Computed values

Gd0.75La1.25CuO4 (I4/mmm), random alloy by r²SCAN => formation energy -2.9 eV/atom
CuIn2PSe2 (I-4m2, tetragonal), (1 1 6) slab, outermost layer Se, subsurface CuIn2P, from the bulk band edges by HSE06 => electron affinity 4.6 eV